When Cs2HfS4Zn in Fddd is calculated with r2SCAN+rVV10, the energy separation between the two highest valence bands is 0.00 eV.